Calculated properties

[r2SCAN] ScTc2As (space group Cmcm): total magnetic moment per atom = 0.00 μ_B/atom
[r2SCAN] BaCuFeS3 (space group No. 40): site magnetic moment (max.) = 3.03 μ_B, magnetisation μ_0M = 0.00 T